According to CHGNet 0.3.0+D3(BJ) (machine-learned potential), hexagonal GePBr (space group P6$_{3}$mc, hexagonal) (at 1 GPa) has a frequency of the lowest Γ-point optical mode (negative values denote imaginary frequencies) of 17.61 cm^-1.
At the LDA level, InTlH6 (space group Fm-3m) shows a density of states within about 0.2 eV of the Fermi energy of 0.149 states/eV per atom, a Voigt–Reuss–Hill shear modulus of 22.73 GPa, a Hill-averaged Young's modulus of 58.74 GPa, a Poisson's ratio (Voigt–Reuss–Hill average) of 0.292, a longitudinal acoustic velocity (polycrystalline average) of 4.037 km/s and a shear sound speed (polycrystalline) of 2.189 km/s.
According to M06, AgZnSeH (space group R-3m) (on the lattice of NaZnSeH) has a calculated band gap E$_{g}$ of 2.8 eV.
According to G0W0+BSE, rhombohedral perovskite AlBiO$_{3}$ (+1% biaxial strain in the (10-10) plane) has a RI at 589 nm (incl. excitons) of 2.501.
According to PBEsol, monoclinic ordered GaAsSe$_{1.5}$Te$_{1.5}$ (space group P2/m, monoclinic) (+1% uniaxial strain along [010]) has a density of states within about 0.2 eV of the Fermi energy of 0.296 states/eV per atom.
According to HSE06, hexagonal TaB$_{2}$ (+3.6% shear strain between [0001] and [11-20]) has a density of states within about 0.2 eV of the Fermi energy of 0.269 states/eV per atom and a mean carrier speed at the Fermi energy of 10.52 10⁵ m/s.
According to SevenNet-l3i5 (machine-learned potential), rhombohedral GaIr$_{3}$Mg$_{2}$ (space group R$\bar{3}$m, rhombohedral) has a frequency of the lowest Γ-point optical mode (negative values denote imaginary frequencies) of 40.82 cm^-1.
At the PBEsol level, triclinic C$_{4}$H$_{12}$I$_{4}$N$_{2}$ (space group P$\bar{1}$, triclinic) shows a calculated band gap E$_{g}$ of 1.8 eV.
At the MEAM (force field) level, Fe6Co (space group R-3m) shows a Voigt–Reuss–Hill shear modulus of 83.37 GPa, a Hill-averaged Young's modulus of 217.7 GPa, an elastic tensor component C$_{11}$ of 330.5 GPa, an elastic tensor component C$_{12}$ of 127.8 GPa, an elastic tensor component C$_{13}$ of 99.52 GPa and an elastic tensor component C$_{33}$ of 365.4 GPa.
According to vdW-DF2, tetragonal MgCa$_{2}$Si$_{2}$O$_{7}$ (space group P$\bar{4}$2$_{1}$m, tetragonal) has a 50th-percentile optical transition energy of 10.89 eV.
At the r2SCAN level, Mg2SiGeO6 (space group P1) (+1.5% uniaxial strain along [001]) (remark: doubtful) shows a hole effective mass m$_{h}$* harmonically averaged over directions of 1.696 m₀.
According to PBEsol, tetragonal Al$_{4}$CoGd$_{2}$Si$_{2}$ (space group I4/mmm, tetragonal) has an average volume per atom of 18 Å³ per atom.